First-principles data

A (101)-oriented slab of CaY4Pt5 (≈10-Å-thick layer, film plane {510} in the underlying cubic frame, outermost Pt exchanged for Ni) was studied in PBEsol, where its mean distance to the closest neighbouring atom equals 2.789 Å, its thickness between the outermost atoms equals 9.010 Å and its shortest interatomic distance between a substituted site and the remainder of the film equals 2.626 Å.
Within r2SCAN, a (10-10)-oriented Hf2TlC surface in P63/mmc, #194 (t_film = 11.5 Å) is found to have a mean distance to the closest neighbouring atom of 2.444 Å, a film thickness t from the outermost nuclear positions of 10.74 Å and a minimum interatomic distance of 2.164 Å.
Within r2SCAN, a (010)-oriented Cu5Sb surface in C2/m, #12 (t_film = 3.7 Å) is found to have a workfunction of 4.27 eV.
Sn replacing Ti (next to 3 C) in Ti5Al2C2N in R-3m, #166 (sublattice concentration 1/20) was studied in r2SCAN, where its substitution energy E_sub equals 4.30 eV.